Computed values

BaNaAgSnSe4 [C2], at 2 GPa; PBE; lowest optical phonon frequency at Γ (imaginary shown as negative): 29.33 1/cm
Pb2SnSe3 [P-3m1]; PW91; lowest optical phonon frequency at Γ (imaginary shown as negative): 14.43 1/cm